DFT results

r2SCAN-D4/SMD//B3LYP-D4 with no outer waters gives the ligand substitution [Y(C2H3O2)(H2O)6]²⁺ + C2H3O2⁻ ⇄ [Y(C2H3O2)2(H2O)5]⁺ + H2O in aqueous medium (ligand, in any protonation state: acetate) (remark: the same calculation in ωB97M-V/SMD missed its lab check; the method's mean absolute error on like measurements is 10.1 log units) a log K for binding at 25 °C of 8.5. r2SCAN with HSE06 band edges predicts that Bi on Al's site in InAlP2 in P-4m2 (with the pure elements as reservoirs) (remark: not checked against measurements) has a formation energy with the Fermi level at midgap of 2.96 eV and a favored charge state for the Fermi level at the gap center of 0.00 e. harmonic transition-state theory on optB88-vdW//rev-vdW-DF2 gives the reaction SiHI2* → SiI2* + H* on Si/Ti-terminated Ti5Si3(0001) (remark: the same calculation in rev-vdW-DF2 missed its lab check on barriers; the program warned about an electronic state) a log10 of the rate constant of the forward reaction in s⁻¹ at 200 °C of 10.1, a log10 of the rate constant of the forward reaction in s⁻¹ at 300 °C of 10.7, a log10 of the rate constant of the forward reaction in s⁻¹ at 400 °C of 11.1 and a lg(k_rev/s⁻¹) at 300 °C, site-normalised, unit coverages of 2.4. DFT (r2SCAN) predicts that cubic SrTiO3 (Pm-3m) doped with Nb on 6.25% of the Ti sites (1.0×10²¹ cm⁻³) (periodic array of neutral dopants, at the undoped r2SCAN lattice) (remark: the same calculation in HSE06 missed its lab check; forms that distort the whole host were lower) has a [m_opt(SOC) − m_opt(no SOC)]/m_opt(no SOC) for the rigid-band pristine host with the same number of electrons of 1 %. r2SCAN+rVV10 gives the band of the rock of CH3 bonded to Si (mixed with the antisymmetric Si-C stretch of CH3 bonded to Si; the 2nd highest in wavenumber of 3 such; 2 modes per cell) at the reacting site before the step O-SiMe3* + Sn(NMe2)4 → O-Sn(NMe2)3* + SiMe3(NMe2) (earlier: SiMe3(NMe2) binds at O-H and loses NMe2 as HNMe2) on OH-terminated α-cristobalite SiO2(101) with 4.9 single Si-OH groups per nm² (1.6 nm² cell) (remark: such values missed their lab check in r2SCAN+rVV10) an intensity-weighted mean harmonic frequency of 763 cm-1 and a harmonic wavenumber with deuterium substituted for hydrogen of 621 cm-1. DFT (r2SCAN) gives interstitial O in amorphous In-Ga-Zn oxide (In:Ga:Zn = 1:1:2) (at a site where it rests at charge 0 as a peroxide ion, with O bonded to Ga at 1.94 Å, Zn at 1.98 Å, Zn at 2.24 Å, and O bonded to Zn at 2.09 Å, Zn at 2.22 Å) (remark: a learned potential made the glass; not checked against measurements, and a related check on crystals missed; a single hole may be bound too weakly; one site in one model) a (−1/−2) CTL above the VBM of 0.52 eV. DFT (r2SCAN) gives one B atom captured by the Zr monovacancy in zirconium mononitride in Fm-3m (B next to 3 N, including the vacancy's formation, B taken from α-rhombohedral B, removed Zr referred to the pure element) (remark: not checked against measurements) a solution energy E_sol excluding zero-point energy of 4.80 eV. PBEsol ΔSCF on r2SCAN+rVV10 geometries predicts that a C atom (bonded to O and Mo; one of 5 alike) of intact adsorbed Mo(CO)6 on clean (10-10) surface of GaN (coverage 1.01 per nm²) (remark: its lab check passed, but had no case like this; less sure, as electrons probably drifted into a level that the hole pulls down) has an E_B(C 1s) (adsorbate-free surface E_vac = 0, calibrated to one experimental line) of 291.99 eV. r2SCAN + Kubo-Greenwood on PBEsol geometries predicts that a random distribution of Sb on the Ta sublattice of tantalum metal in Im-3m (12.0 per 100 lattice sites, atoms at rest, averaged over directions) has a ρ_0 of 88.5 uOhm cm and a ρ_res/c (c = defect concentration) of 7.4 μΩ cm per % of sites. rev-vdW-DF2//r2SCAN+rVV10 gives the reaction N2H4(g) + CH3* → N2H3* + CH4(g) (exchange with a surface group; the molecule's H atom bonds to the surface group's C atom, and the rest of the molecule stays on the surface) at a surface In atom on otherwise H-covered InN(0001) (H on three top atoms in four, a neighbouring In bears H, 1.30 nm² cell) (remark: not checked against measurements; its electronic state is in doubt) an energy change on going from the separated reactants to the separated products of -0.47 eV and a desorption energy of the volatile product of 0.20 eV. HSE06 on r2SCAN geometries predicts that an O atom (bonded to 3 Ga; 3.14 Å from the defect) at interstitial H (charge -1; as a hydroxyl; nearest metals Ga at 2.4 Å, Ga at 2.5 Å, Ga at 2.7 Å, Ga at 2.7 Å and Ga at 2.8 Å) in amorphous Ga2O3 (remark: such values missed their lab check; a learned potential made the glass; metals trap two of the electrons) has a ¹⁷O C_Q of 5.72 MHz. harmonic transition-state theory on rev-vdW-DF2 gives the reaction Al(CH3CH(CH2)CH3)I* → AlI* + CH3CH(CH2)CH3* on Al/Cu-terminated η2-CuAl(001) (axes b < c < a) (remark: this method missed its lab check on barriers) a log10 of the rate constant of the forward reaction in s⁻¹ at 200 °C of 6.1, a log10 of the rate constant of the forward reaction in s⁻¹ at 300 °C of 7.2, a log10 of the rate constant of the forward reaction in s⁻¹ at 400 °C of 8.0 and a lg(k_rev/s⁻¹) at 300 °C, site-normalised, unit coverages of 5.7. HSE06 on r2SCAN geometries predicts that a Zn atom (bonded to 4 O; 3.23 Å from the defect) at interstitial H (charge -1; as a hydroxyl; nearest metals Ga at 2.3 Å, In at 2.7 Å, Zn at 2.7 Å, In at 2.9 Å and In at 3.0 Å) in a-In–Ga–Zn–O with cation ratio In:Ga:Zn = 2:1:3 (remark: such values missed their lab check; a learned potential made the glass; the structure isn't a minimum in HSE06; it may ionize in a larger cell; metals trap two of the electrons, and in HSE06 such forms are almost never as stable as charge +1; the sign means little, as η is near 1) has a ⁶⁷Zn C_Q of 12.7 MHz. hybrid DFT (HSE06) predicts that a Gd dopant on a Zr site (Gd_{Zr}) in zirconium oxide in Pca2_1 (remark: the host's gap may be too narrow; not checked against measurements; 4f levels left out) has a (+1/−1) CTL above the VBM of 0.80 eV. ωB97X-D3(BJ) gives the gas-phase reaction RhCl2F + HF → RhClF2 + HCl a newly formed Rh–F bond distance in product 1 of 1.81 angstrom, a Mayer bond order of the first product's new rhodium–fluorine bond of 0.84, a Rh Hirshfeld charge (first product) of 0.65 e, a new H–Cl bond length in the second product of 1.28 angstrom and a Mayer bond order of the new H-Cl bond in the second product of 0.99. PBEsol ΔSCF on r2SCAN geometries gives the complex formed by a Mo dopant on an In site and a Mg dopant on an In site (Mo_{In}–Mg_{In}) in c-indium sesquioxide (charge +2, on the In site with 6 O at 2.18 Å and the In site with 6 O at 2.13 to 2.23 Å, atom: O with 1 Mo at 1.82 Å and 2 In at 2.33 to 2.43 Å, 1.8 Å from the defect) (remark: such values missed their lab check) an O 1s core-electron binding energy shift (ΔCEBE) relative to the pristine lattice of 1.42 eV. DFT-PBEsol gives diffusion of Cl along the Σ9 (114)[1-10] symmetric tilt grain boundary of fcc Rh (remark: the same calculation in r2SCAN missed its lab check; may depend on the cell's width) an activation energy difference relative to bulk diffusion, along the easiest direction of -1.37 eV and an activation energy in the easiest direction minus the bulk value, plus the segregation energy of -2.19 eV. HSE06 on r2SCAN geometries predicts that an O atom (bonded to 1 In and 2 Ga; to 1 In and 3 Ga without the defect; 2.90 Å from the defect) at an O vacancy holding one H (charge -1; as H on metal; the missing O was bonded to 3 Ga; nearest metals Ga at 2.0 Å, Ga at 2.2 Å, Ga at 2.2 Å, Ga at 3.4 Å and In at 3.5 Å) in amorphous oxide of In and Ga in the atomic ratio 1:5 (remark: such values missed their lab check; a learned potential made the glass; it may ionize in a larger cell; metals trap two of the electrons, and in HSE06 such forms are almost never as stable as charge +1) has a ¹⁷O C_Q of 3.72 MHz. LAK on r2SCAN geometries predicts that a Ga atom (bonded to 5 O at 1.84 to 2.04 Å) in amorphous oxide of In and Ga in the atomic ratio 1:1 (defect-free, quenched sample 7) (remark: such values missed their lab check; a learned potential made the glass) has a ⁷¹Ga C_Q of 7.5 MHz. DFT (r2SCAN) predicts that scandium trialuminide in Pm-3m (L12 structure, in compression along [110], other stresses relaxed) (remark: past the first instability in r2SCAN) has a strain perpendicular to both the compression axis and [001] at 30% axial shortening of 3.3 %. rev-vdW-DF2 predicts that N(CH3)2* → CH3NCH2* + H* on Pt(111) (remark: this method missed its lab check) has an activation energy from the adsorbed reactant of 0.41 eV. RPBE//rev-vdW-DF2 gives PF adsorbate on NiAl(100), Al-terminated (remark: the same calculation in rev-vdW-DF2 missed its lab check; some starts fell apart, so it may be short-lived) an E_f [HF(g)/PH3(g)/H2(g) reference] of -1.83 eV. LAK ΔSCF on r2SCAN geometries gives an O atom (neighbours Ga at 1.87 Å (which has 4 O), Zn at 1.97 Å (4 O), Ga at 2.05 Å (4 O), Zn at 2.12 Å (4 O); 2.38 Å from the defect) at an O vacancy with one H 2.3 Å away (charge -1; as H on metal; the missing O was bonded to 2 In and 2 Zn; the metals nearest to the vacant site are Zn at 1.6 Å, In at 1.8 Å, Zn at 1.9 Å, In at 2.3 Å and Ga at 3.4 Å) in a-InGaZnO4 (cooling rate 270 K/ps) (remark: not checked against measurements; a learned potential made the glass; it may ionize in a larger cell; metals trap two of the electrons, and in HSE06 such forms are almost never as stable as charge +1; without the cell's charged background, about 0.2 eV higher per unit of positive charge) an O 1s XPS binding energy shift vs. the mean over O atoms in the defect-free film of 0.19 eV. HSE06-D3(BJ)//r2SCAN+rVV10 with a ωB97M-V cluster correction gives the etch step (*Ge)(*GeH)2GeBr + HF(g) → (*Ge)(*GeH)GeBrF + *GeH2 (HF breaking the Ge-Ge chain bond) on hydrogen-terminated germanium (110) with one Ge-H bond per top-layer atom (1.36 nm² cell) (remark: r2SCAN+rVV10 missed its lab check on barriers) a reaction barrier measured from the adsorbed initial state of 2.73 eV, a relative TS energy (separated reactants = 0) of 2.47 eV and an E_a (reverse) of 1.41 eV.